First-principles data

PbBaSe3 [C2/m, No. 12] by r2SCAN -> theoretical bandgap energy 0.51 eV